First-principles data

Formula, Case, Method, Remark, C_Q(¹⁷O) [MHz], η (EFG)
a-InGaZnO4 cooled at a rate of 3 × 10¹² K/s, "O atom (bonded to 1 Ga and 2 Zn; 3.61 Å from the defect) at an O vacancy (charge 0; the missing O was bonded to 3 In and 1 Zn; nearest metals In at 1.4 Å, In at 2.0 Å, In at 2.7 Å, Zn at 2.7 Å and Ga at 3.1 Å)", r2SCAN meta-GGA, such values missed their lab check; a learned potential made the glass; it may ionize in a larger cell, 4.82, 0.46